DFT results

2×1 Si(001) surface (clean except at the reaction site), band of the Si-Cl stretch of Cl bonded to Si (one mode per cell) at the reacting site before the step Cl* + H* → HCl(g) (at neighbouring atoms of two dimers in one row (Si-Cl and Ge-H)), 2.4 nm² supercell by rev-vdW-DF2 -> harmonic wavenumber 497 cm-1
bare Ru(0001), band of the scissor of CH2 bonded to C and three Ru (one mode per cell) at the reacting site after the step ZnEt2 → ZnEt* + Et*, 1.0 nm² cell by PBEsol (remark: such values missed their lab check in r2SCAN+rVV10; the product may have lower forms) -> harmonic wavenumber 1063 cm-1
beta-gallium sesquioxide (space group C2/m), lithium–carbon defect pair (Li_Ga–C_O), charge +2, at a 6-fold site of Ga, 3-fold site of O and a 4-fold site of O, C1 symmetry, local vibrational mode: the 2nd highest of 3, mainly a stretch of O-C by HSE06 at r2SCAN's lattice (remark: its lab check passed, but had no case like this; the structure may be metastable in r2SCAN) -> harmonic wavenumber 1343 cm-1
a-InGaZnO₄ terminated by OH at an areal density of 6.9 nm⁻², band of the bend of OH bonded to Ga and In (the higher in wavenumber of 2 such; one mode per cell) at the reacting site after the step O-H* + HfCl4 → O-HfCl3* + HCl, 1.2 nm² supercell by rev-vdW-DF2 (remark: such values missed their lab check in r2SCAN+rVV10; one small patch, and a learned potential made the glass; the product may have lower forms) -> harmonic wavenumber 1099 cm-1
a-SiO₂ terminated by OH at an areal density of 4.1 nm⁻², band of the bend of OH bonded to Si (the 2nd highest in wavenumber of 3 such; one mode per cell) at the reacting site before the step O-H* + SiMe3(NC4H8) → O-SiMe2(NC4H8)* + CH4, 1.5 nm² supercell by rev-vdW-DF2 (remark: such values missed their lab check in r2SCAN+rVV10; one small patch, and a learned potential made the glass) -> harmonic wavenumber 911 cm-1
Mo(110) (clean), band of the W-C stretch of C bonded to O and W (mixed with the skeletal bend at C bonded to O and W; 2 modes per cell) at the reacting site after the step W(CO)6 → W(CO)5* + CO*, 1.1 nm² supercell by PBEsol (remark: such values missed their lab check in r2SCAN+rVV10; the product may have lower forms) -> harmonic wavenumber (intensity-weighted mean) 429 cm-1
amorphous HfO2 with 6.7 OH per nm², band of the bend of OH bonded to two Hf (mixed with the Hf-O stretch of OH bonded to two Hf; the 4th highest in wavenumber of 4 such; one mode per cell) at the reacting site after the step O-H* + HfCl4 → O-HfCl3* + HCl, 1.2 nm² cell by PBEsol (remark: such values missed their lab check in r2SCAN+rVV10; one small patch, and a learned potential made the glass; the product may have lower forms) -> harmonic wavenumber 481 cm-1
aluminium arsenide, hydrogen–tellurium defect pair (Hᵢ–Te_As), charge 0, C3v symmetry, local vibrational mode: the highest of 2, mainly a stretch of Al-H by r2SCAN -> harmonic wavenumber 1555 cm-1, harmonic wavenumber (64-site cell, one k-point) 1548 cm-1, harmonic wavenumber (D in place of the defect's H) 1113 cm-1
wurtzite GaN (space group P63mc), B on Ga's site next to In on Ga's site, charge +1, C1 symmetry, local vibrational mode: the 5th highest of 9, mostly of atoms other than the defect's B, in a phonon gap by r2SCAN (remark: its lab check passed, but had no case like this) -> harmonic wavenumber 490 cm-1
2×1-reconstructed (100) face of germanium with each row consisting of identically oriented OH–Ge–Ge–H dimers, band of the bend of OH bonded to Ge (mixed with the antisymmetric N-C stretch of CH3 bonded to N; rock of CH3 bonded to N; one mode per cell) at the reacting site after the step O-H* + Hf(NMe2)4 → O-Hf(NMe2)3* + HNMe2, 1.3 nm² supercell by rev-vdW-DF2 (remark: the product may have lower forms) -> harmonic wavenumber 1067 cm-1
bixbyite diindium trioxide (space group Ia-3), sodium replacing indium (Na_In), charge -2, S6 symmetry, local vibrational mode: the only one, 2-fold degenerate, in a phonon gap by RPBE at r2SCAN's lattice (remark: its lab check passed, but had no case like this; may lie within the host's longitudinal optical band) -> harmonic wavenumber 287 cm-1
2H-WSe2 (space group P63/mmc), Cl on Se's site next to O on Se's site, 2H polytype, at the measured lattice, charge +1, C3v symmetry, local vibrational mode: the 2nd highest of 4, 2-fold degenerate by PBEsol -> harmonic wavenumber 499 cm-1
alpha-tin(II) oxide (space group P4/nmm), hydrogen–nitrogen defect pair (Hᵢ–N_O), charge 0, C1 but nearly Cs symmetry, local vibrational mode: the 3rd highest of 4, a bend or wag of H across its bond to N by PBEsol at r2SCAN's lattice -> harmonic wavenumber 617 cm-1
hydroxylated alpha-Al₂O₃ (0001) carrying 15.3 × 10¹⁴ bridging OH/cm², band of the bend of CH bonded to two C and Ru (mixed with the bend of OH bonded to two Al; the 5th highest in wavenumber of 5 such; 6 modes per cell) at the reacting site after the step O-H* + RuCp2 → O-Ru(C5H5)* + CpH, 1.4 nm² supercell by r2SCAN+rVV10 (remark: such values missed their lab check in r2SCAN+rVV10; the product may have lower forms) -> harmonic wavenumber (intensity-weighted mean) 813 cm-1, harmonic wavenumber with D in place of H 676 cm-1
β-Si3N4(0001) with 6.0 NH2 and 6.0 NH per nm², band of the antisymmetric Mo-Cl stretch of Cl bonded to Mo (one mode per cell) at the reacting site after the step N-MoCl4* + NH3 → N-MoCl3(NH2)* + HCl (earlier: MoCl5 binds at N-H and loses Cl as HCl; one surface proton had also moved), 1.5 nm² cell by PBEsol (remark: such values missed their lab check in r2SCAN+rVV10; the product may have lower forms; less sure, as it couples to atoms that were held) -> harmonic wavenumber 323 cm-1
gallium monoarsenide, selenium–carbon defect pair (Se_As–C_As), charge 0, Cs symmetry, local vibrational mode: the 2nd highest of 3 by HSE06 at r2SCAN's lattice -> harmonic wavenumber (64-site cell, one k-point) 585 cm-1
Ir(111) covered by a quarter monolayer of fcc-hollow O in a (2×2) structure, band of the C-C stretch of CH bonded to two C, Ir and Pt (mixed with the C-C stretch of CH bonded to two C and Pt; bend of CH bonded to two C, Ir and Pt; one mode per cell) at the reacting site after the step Pt(MeCp)Me3 → C9H15Pt* + H* (Pt(MeCp)Me3 dissociates at a C-H bond of the ring's methyl), 1.0 nm² supercell by rev-vdW-DF2 (remark: such values missed their lab check in r2SCAN+rVV10; the product may have lower forms) -> harmonic wavenumber 1277 cm-1
diamond (carbon), carbon–magnesium defect pair (Cᵢ–Mg_C), charge -2, C1 but nearly Cs symmetry, local vibrational mode: the highest of 2 found about its light atoms, mostly of atoms other than the defect's C by PBEsol at r2SCAN's lattice (remark: the defect has a further local mode, which wasn't calculated) -> harmonic wavenumber 1600 cm-1
zinc-blende ZnS (space group F-43m), Al on Zn's site next to Na on Zn's site, charge 0, Cs symmetry, local vibrational mode: the 2nd highest of 5 found about its light atoms, mainly a stretch of S-Al by RPBE at r2SCAN's lattice (remark: the defect has a further local mode, which wasn't calculated) -> harmonic wavenumber (64-site cell, one k-point) 436 cm-1
Al(111) (clean), band of the C-O stretch of CO bonded to Mo (the higher in wavenumber of 2 such; one mode per cell) at the reacting site after the step Mo(CO)6 → Mo(CO)5* + CO*, 1.1 nm² supercell by rev-vdW-DF2 (remark: such values missed their lab check in r2SCAN+rVV10; the product may have lower forms) -> harmonic wavenumber 2042 cm-1
gallium monophosphide, hydrogen–vacancy defect pair (Hᵢ–V_Ga), charge -2, C3v symmetry, local vibrational mode: the 3rd highest of 3, mostly of atoms other than the defect's H, in a phonon gap by RPBE at r2SCAN's lattice (remark: its lab check passed, but had no case like this) -> harmonic wavenumber (64-site cell, one k-point) 263 cm-1
monoclinic zirconium(IV) oxide (space group P2₁/c), lanthanum–carbon defect pair (La_Zr–C_O), charge +3, at a 3-fold site of O, C1 symmetry, local vibrational mode: the highest of 3 by HSE06 at r2SCAN's lattice (remark: its lab check passed, but had no case like this; the structure may be metastable in r2SCAN) -> harmonic wavenumber 1346 cm-1
zinc monoxide, silicon–magnesium defect pair (Si_Zn–Mg_Zn), charge +2, Cs symmetry, local vibrational mode: the 3rd highest of 9 found about its light atoms by r2SCAN (remark: its lab check passed, but had no case like this; further local modes may be missing) -> harmonic wavenumber 825 cm-1, harmonic wavenumber (³⁰Si in place of ²⁸Si at the defect's Si) 813 cm-1, harmonic wavenumber (¹⁸O in place of ¹⁶O at an O 1.67 Å from the defect's Si) 812 cm-1
β-carborundum, hydrogen–nitrogen defect pair (Hᵢ–N_C), 3C polytype, charge 0, C2v symmetry, local vibrational mode: the 2nd highest of 4 by HSE06 at r2SCAN's lattice -> harmonic wavenumber 1474 cm-1
Rh(111) (clean), band of the up-and-down vibration of H bonded to three Rh (4 modes per cell) at the reacting site after the step SiH3* → SiH2* + H* (earlier: SiH4 dissociates at its bond to H), 1.0 nm² supercell by r2SCAN+rVV10 (remark: such values missed their lab check in r2SCAN+rVV10; two H had left the Si atom beforehand, which the equation doesn't show; the product may have lower forms) -> harmonic wavenumber (intensity-weighted mean) 1166 cm-1, harmonic wavenumber with D in place of H 826 cm-1
hydroxylated (0001) surface of hexagonal La₂O₃ with 10.0 OH groups per square nanometer, band of the bend of OH bonded to three La (the 3rd highest in wavenumber of 3 such; 2 modes per cell) at the reacting site after the step O-HfCl3* + H2O → O-HfCl2(OH)* + HCl (earlier: HfCl4 binds at O-H and loses Cl as HCl), 1.2 nm² supercell by PBEsol (remark: such values missed their lab check in r2SCAN+rVV10; one of several forms of this termination; the product may have lower forms; less sure, as it couples to atoms that were held) -> harmonic wavenumber (intensity-weighted mean) 623 cm-1